compound	space group	theory	remark	highest-frequency Γ mode without LO–TO splitting [cm-1]
tetragonal Ta₈Rh	I4/mmm, No. 139	DFT-PBEsol	without LO-TO splitting	173
Co2NiAg	P4mm	EAM (force field)	without LO-TO splitting	278
orthorhombic Rb₂PdF₃Br	Amm2, No. 38	SevenNet-0 (machine-learned potential)	without LO-TO splitting	506
cubic Ti₄MnSe₈	F4̄3m, No. 216	DFT-r2SCAN	without LO-TO splitting	286
monoclinic NaAsS₂	C2/c, No. 15	MACE-MPA-0 (machine-learned potential)	without LO-TO splitting	323
tetragonal IrSn₄	P4/nbm, No. 125	DFT-r2SCAN	without LO-TO splitting	165
orthorhombic ZrTa₅Mo₆	Immm, No. 71	EAM (force field)	without LO-TO splitting	236
tetragonal Sc₂GaSn₃	I4₁/amd, No. 141	DFT-PBEsol	without LO-TO splitting	247